Simulation summary

Al4As4GaP [Imm2] / PET-OMAD-S (machine-learned potential) / lowest optical phonon at the zone centre (negative if imaginary): 69.17 cm⁻¹
AuCoIn4Sr2 [Amm2] / MACE-MPA-0 (machine-learned potential) / lowest optical phonon at the zone centre (negative if imaginary): 54.05 cm⁻¹
Se4Ta2Ti [C2/m] / PET-OMat-S (machine-learned potential) / lowest optical phonon at the zone centre (negative if imaginary): 89.85 cm⁻¹
InPSeZn [R3m] / r2SCAN / lowest optical phonon at the zone centre (negative if imaginary): 54.83 cm⁻¹
Cd2MgSeTe2 [Immm] / SevenNet-0 (machine-learned potential) / lowest optical phonon at the zone centre (negative if imaginary): -33.32 cm⁻¹
NaRhS2 [R-3m] / PET-OMat-S (machine-learned potential) / lowest optical phonon at the zone centre (negative if imaginary): 119.7 cm⁻¹
AgGaMg2SeTe3 [Cm] / PBEsol / lowest optical phonon at the zone centre (negative if imaginary): 36.17 cm⁻¹
AgPd2Sn6 [C2/m] / SevenNet-l3i5 (machine-learned potential) / lowest optical phonon at the zone centre (negative if imaginary): 30.37 cm⁻¹
BH2N [P43212], external pressure of 2 GPa / PET-MAD-S 1.6+D3(BJ) (machine-learned potential) / lowest optical phonon at the zone centre (negative if imaginary): 64.38 cm⁻¹
BaCdPt [P4/nmm] / PET-MAD-S 1.6 (machine-learned potential) / lowest optical phonon at the zone centre (negative if imaginary): 57.06 cm⁻¹
Nb4Mo2C3 [P3m1] / PET-OMat-S (machine-learned potential) / lowest optical phonon at the zone centre (negative if imaginary): 54.58 cm⁻¹
Cu4P6N12O [I-43m] / PET-OMat-S (machine-learned potential) / lowest optical phonon at the zone centre (negative if imaginary): 120.8 cm⁻¹
AuB4Hf [P6/mmm] / MACE-MPA-0 (machine-learned potential) / lowest optical phonon at the zone centre (negative if imaginary): -103.8 cm⁻¹
La4Ni6Rh2SiGe7 [I-42m] / SevenNet-0 (machine-learned potential) / lowest optical phonon at the zone centre (negative if imaginary): 60.36 cm⁻¹
CSe2 [P42/mnm], external pressure of 0.5 GPa / r²SCAN+D3(BJ) / lowest optical phonon at the zone centre (negative if imaginary): 38.02 cm⁻¹
Co2Pb2Ti3Zr [Pm] / PET-OMat-S (machine-learned potential) / lowest optical phonon at the zone centre (negative if imaginary): 73.85 cm⁻¹
AlHfN4Ti2 [P2/m] / PET-OMat-S (machine-learned potential) / lowest optical phonon at the zone centre (negative if imaginary): 150.3 cm⁻¹
Dy2Ge2La2O [I4/mmm] / SevenNet-0 (machine-learned potential) / lowest optical phonon at the zone centre (negative if imaginary): -45.30 cm⁻¹
Ga7InSe5Te3 [P3m1] / PET-OMat-S+D3(BJ) (machine-learned potential) / lowest optical phonon at the zone centre (negative if imaginary): 12.52 cm⁻¹
FeMgSc2 [P4/mmm], +2% isotropic strain within the (001) plane / HSE06 / lowest optical phonon at the zone centre (negative if imaginary): 158.9 cm⁻¹
Bi2KLaLi2 [P-3m1] / PBEsol / lowest optical phonon at the zone centre (negative if imaginary): 63.36 cm⁻¹
GeLuSi [Cmcm] / MACE-MPA-0 (machine-learned potential) / lowest optical phonon at the zone centre (negative if imaginary): 76.26 cm⁻¹
AlCu4Zn [C2/m] / r2SCAN (remark: doubtful: it relaxed to a cell whose proportions differ from the given one's by over 8%) / lowest optical phonon at the zone centre (negative if imaginary): 109.8 cm⁻¹
AlGa7P2Sb6 [R3m] / PET-MAD-S 1.6 (machine-learned potential) / lowest optical phonon at the zone centre (negative if imaginary): 26.61 cm⁻¹